First-principles data

Task: estimate the r²SCAN+rVV10 result for the reaction Al-O + NH3 → Al-NH2 + H-O of one molecule with one Al-O bond in a-Al3O3N (at one 1.77 Å bond picked as typical, with the attacked Al bonded to 3 O and 1 N, and the leaving O to 3 Al at angles of 112° and 114° to the bond, in the product) (remark: a learned potential made the glass; other bonds change too; the attacked bond doesn't fully break).
Answer: Al–O distance (attacked atom to leaving atom) 1.95 Å, distance from the molecule-derived N to the attacked Al site 1.95 Å, distance d(N–H) between the molecule's N and the H being transferred 3.62 Å and distance between the leaving-group oxygen and the transferring hydrogen 0.98 Å

Q: What does r²SCAN+rVV10 give for the reaction Al-O + H2 → Al-H + H-O of one molecule with one Al-O bond in a-Al2SiO5 (one site chosen for a low-lying transition state, bond length 1.92 Å, 5 O on the attacked Al, 3 Al on the leaving O at 124° and 127° to the bond, molecule alongside prior to reaction) (remark: a learned potential made the glass)?
A: The Al–O distance (attacked atom to leaving atom) is 1.93 Å, the internuclear distance r between the target aluminum and the molecule's hydrogen atom that attacks it is 2.39 Å, the r(attacking H···transferred H) is 0.76 Å and the distance between the leaving-group oxygen and the transferring hydrogen is 2.51 Å.